Simulation summary

DFT-LDA run on InGaP2 in Pmn21, neutral Ga-on-P antisite (next to 3 Ga and 1 In), under -2.25% of biaxial strain in the (001) plane, 32-atom cell finished: total magnetization of the cell = 0.000 μ_B, largest on-site spin moment = 0.000 μ_B
GGA-PBEsol run on GeBi2Te4, neutral Ge vacancy (VGe) in a sheet, +1% in-plane biaxial strain, 28-atom supercell (remark: doubtful) finished: total magnetization of the cell = 0.211 μ_B, largest on-site spin moment = 0.023 μ_B
GGA-PBEsol run on Hf2GeSiO8 in I-4, neutral Hf vacancy (site 1 of 2), 24-atom cell finished: total magnetization of the cell = 4.001 μ_B, largest on-site spin moment = 0.618 μ_B
PW91 run on Sn2GeSi3N8 in C2, Al substituting for Si (AlSi) (site 1 of 2), substitution level 1/6 finished: total magnetization of the cell = 1 μ_B, largest on-site spin moment = 0.216 μ_B
RPBE run on CdZnO2 in P3m1, N substituting for O (next to 1 Cd and 3 Zn), 25% N (remark: doubtful: the moment doesn't fit the electron count, so bands are partly filled on this k-mesh) finished: total magnetization of the cell = 0.665 μ_B, largest on-site spin moment = 0.492 μ_B
PBE+U run on stannite Cu2CoSnS4, Sb substituting for Co (SbCo), substitution level 1/4 (remark: doubtful: the moment doesn't fit the electron count, so bands are partly filled on this k-mesh) finished: total magnetization of the cell = 2.631 μ_B, largest on-site spin moment = 2.580 μ_B
PBE+rVV10L run on GeSiN2O in P21, S substituting for N (SN) (next to 1 Ge and 2 Si), S doping level: 12.5% finished: total magnetization of the cell = 1 μ_B, largest on-site spin moment = 0.283 μ_B
vdW-DF-cx run on α-TiNBr in Pmmn, neutral H interstitial, 24-atom cell (remark: doubtful) finished: total magnetization of the cell = 0.001 μ_B, largest on-site spin moment = 0.000 μ_B
MS2 run on alpha-Si3N4, C substituting for N (CN) (site 4 of 4), substitution level 1/16 finished: total magnetization of the cell = 1 μ_B, largest on-site spin moment = 0.368 μ_B
r2SCAN meta-GGA run on SnSi3C4 in P3m1, neutral Sn vacancy, 32-atom cell (remark: doubtful: the moment doesn't fit the electron count, so bands are partly filled on this k-mesh) finished: total magnetization of the cell = 1.125 μ_B, largest on-site spin moment = 0.381 μ_B
GGA-PBEsol run on Ga10AlInP10As2 in P1, neutral As self-interstitial (As_i), 24-atom simulation cell (remark: doubtful) finished: total magnetization of the cell = 0.315 μ_B, largest on-site spin moment = 0.041 μ_B
r²SCAN+rVV10 run on rock-salt NaBr in Fm-3m, S substituting for Br, 1 in 16 finished: total magnetization of the cell = 1 μ_B, largest on-site spin moment = 0.487 μ_B
MS2 run on zinc-blende AlAs in F-43m, neutral Al-on-As antisite, 32-atom cell finished: total magnetization of the cell = 2 μ_B, largest on-site spin moment = 0.158 μ_B
GGA-PBE run on HfZr2TiO8 in P2, As substituting for O (AsO) (site 4 of 4), As doping level: 12.5% (remark: doubtful) finished: total magnetization of the cell = 0.200 μ_B, largest on-site spin moment = 0.043 μ_B
LDA+U run on Rb2MnS2 in Ibam, Ba substituting for Rb (BaRb), Ba doping level: 25% finished: total magnetization of the cell = 9.036 μ_B, largest on-site spin moment = 4.163 μ_B
GGA-PBE run on wolframite-type MnMoO4 in P2/c, Ga substituting for Mn, 1 in 4 (remark: not the ground state) finished: total magnetization of the cell = 14 μ_B, largest on-site spin moment = 4.079 μ_B
PBE+D3(BJ) run on ZnIn2S4, Cu substituting for Zn (CuZn) in a sheet, biaxially strained in plane by +1.2%, doped at 1 in 4 (remark: doubtful: the moment doesn't fit the electron count, so bands are partly filled on this k-mesh) finished: total magnetization of the cell = 0.778 μ_B, largest on-site spin moment = 0.252 μ_B
PBEsol0 run on SiC in I-4m2, P substituting for C (PC), (001)-oriented, in-plane biaxial strain of +1%, 1 of 16 sites doped (remark: doubtful) finished: total magnetization of the cell = 0.250 μ_B, largest on-site spin moment = 0.005 μ_B
DFT-LDA run on Y2Sc3In2N7 in Imm2, Pb substituting for In (site 1 of 2), 1 in 4 (remark: doubtful) finished: total magnetization of the cell = 0.000 μ_B, largest on-site spin moment = 0.000 μ_B
GGA-PBEsol run on Al6P2AsSb3 in Pmm2, neutral Sb vacancy (VSb) (site 3 of 3), 48-atom simulation cell (remark: doubtful: the moment doesn't fit the electron count, so bands are partly filled on this k-mesh) finished: total magnetization of the cell = 0.852 μ_B, largest on-site spin moment = 0.056 μ_B
GGA-PBEsol run on H2Mg2SiO5 in Cm, neutral H vacancy (VH) (site 1 of 2), 40-atom simulation cell finished: total magnetization of the cell = 1 μ_B
PBE+D3 run on β-Mg2P2O7, Ge substituting for P (GeP), Ge doping level: 16.7% finished: total magnetization of the cell = 1 μ_B, largest on-site spin moment = 0.292 μ_B
r2SCAN meta-GGA run on MoO2Br2, Cl substituting for O (ClO) (site 2 of 2) in a sheet, Cl doping level: 25% finished: total magnetization of the cell = 1 μ_B, largest on-site spin moment = 0.684 μ_B
PBEsol+U run on LiMnF3 in R-3, Pb substituting for Li, 1 in 8 finished: total magnetization of the cell = 1 μ_B, largest on-site spin moment = 4.657 μ_B